Computed values

| Crystal | System | Method | Remark | Result |
|---|---|---|---|---|
| O vacancy near the amorphous SiO2/β-Ga2O3(010) interface | at a depth of 5.8 Å in amorphous SiO2 from interface 1, 2-fold coordinated by Si | TASK | one site in one model; a metastable level in HSE06; includes a wider rearrangement of the stack; not converged with the cell's size; the same calculation in HSE06 missed its lab check | ε(+2/+1) above the β-Ga2O3 valence band maximum 2.22 eV |
| C on O's site with added H near the interface of amorphous Al2O3 on β-Ga2O3(-201) | 0.8 Å on the β-Ga2O3 side of interface 1 | HSE06 | one site in one model; a metastable level; the passivant doesn't stay bonded at the defect; the defect moves or rebonds away from this site; includes a wider rearrangement of the stack; an unsure charge correction; this method missed its lab check | ε(+6/+5) above the β-Ga2O3 valence band maximum 1.10 eV |